Calculated properties

PBEsol run on Nb2TaW6 (C2/m) finished: DOS near EF (about ±0.2 eV) = 0.418 states/eV per atom, VRH shear modulus G = 119.3 GPa, VRH Young's modulus = 313.0 GPa, Poisson's ratio (Voigt–Reuss–Hill average) = 0.312, longitudinal sound speed in the polycrystalline material = 5.106 km/s, transverse acoustic velocity vT in polycrystalline form = 2.669 km/s
MS0 run on Be-Hf compound Be2Hf (P6/mmm), uniaxially strained by +2.25% along [11-20], zero transverse strain finished: DOS near EF (about ±0.2 eV) = 0.524 states/eV per atom, average vF = 4.951 10⁵ m/s, total energy per atom referenced to zero strain = 5.248 meV/atom, σ (uniaxial, tension positive) = 5.791 GPa
optPBE-vdW run on Fe6AlGe (P-6m2), spins ferromagnetic finished: DOS near EF (about ±0.2 eV) = 0.635 states/eV per atom, spin polarization ratio near the Fermi energy = -32.82 %, largest single-site spin moment (m_max) = 2.164 μ_B
vdW-DF-C09 run on platinum niobium sulfide (PtNb2S6) (C2/m) finished: DOS near EF (about ±0.2 eV) = 0.154 states/eV per atom
LDA run on Hf-Mn-Pd compound Hf3Mn2Pd (P4/mmm) finished: DOS near EF (about ±0.2 eV) = 0.553 states/eV per atom
HSE06 run on yttrium iridium germanide (YIrGe2) (Cmcm) finished: DOS near EF (about ±0.2 eV) = 0.342 states/eV per atom
PBEsol run on CoTi2S4 (C2/m), at 6 GPa finished: DOS near EF (about ±0.2 eV) = 0.541 states/eV per atom
HSE06 run on ordered Ga0.2In0.8As0.2Sb0.8 (R3m), [0001] axis strained uniaxially by +1.5% finished: DOS near EF (about ±0.2 eV) = 0.034 states/eV per atom